Simulation summary

When Zn4InGaO7 (#194) (ε = +3% along [1-100], all other strain components zero) is calculated with r2SCAN, the wavenumber of the lowest-lying optical phonon at the Brillouin zone centre (negative if imaginary) is 27.40 cm-1, the average high-frequency dielectric constant is 4.220 and the long-wavelength index of refraction (isotropic average) is 2.054.
We ran r2SCAN on MgGeAs2 (Pna21) and found that its wavenumber of the lowest-lying optical phonon at the Brillouin zone centre (negative if imaginary) is 57.75 cm-1.
When Nb5Pt (#65) is calculated with r2SCAN, the Debye temperature from elastic constants is 328.5 K.
When CoSnSi (#11) is calculated with PBEsol (remark: without LO-TO splitting), the highest Γ-point phonon frequency is 420 cm-1.
We ran PET-OMat-S (machine-learned potential) on Pd9InSn2 (#164) and found that its G_H is 49.72 GPa, its polycrystalline Young's modulus (Hill) is 133.7 GPa, its maximum zone-centre phonon frequency ω_max of the modelled cell is 188.6 cm-1, its alloy formation enthalpy from the Pm-3m parent compounds Pd3Sn and Pd3In is -6.110 meV/atom, its Poisson's ratio ν_H in the Hill approximation is 0.344 and its polycrystalline P-wave velocity is 4.359 km/s.
When NaMgP (#166) (constrained to the NaMgAs lattice) is calculated with r2SCAN, the calculated E_gap is 1.90 eV.
When C2HgN2Te2 (P21/c) is calculated with rVV10 (remark: without LO-TO splitting), the highest Γ-point phonon frequency is 2103 cm-1.
We ran CHGNet 0.3.0 (machine-learned potential) on Ba2CoO3 (#71) (remark: without LO-TO splitting) and found that its highest Γ-point phonon frequency is 336 cm-1.
When Cs3TaO2S2 (#44) is calculated with r2SCAN+D3(BJ) (remark: without LO-TO splitting), the highest Γ-point phonon frequency is 854 cm-1.
We ran MACE-MPA-0+D3(BJ) (machine-learned potential) on Hf2TiS6 (#164) (biaxially strained by +1% in the (0001) plane) and found that its strain energy is 2.221 meV/atom and its half-trace of the in-plane stress tensor (compression negative) is 1.676 GPa.
When CsAg2F3 (#71) is calculated with r2SCAN, the ΔE_f is -1.72 eV per atom.
We ran r2SCAN+rVV10 on Co2CrS4 (#111) (remark: doubtful) and found that its volume per atom is 19.4 Å³/atom.